Computed values

compound	space group	case	functional	average distance between Ag and its 8 nearest neighbours [Å]
intermetallic Zr8Rh2CuAg	Pmmm	(1,1) superlattice	DFT-r2SCAN	2.909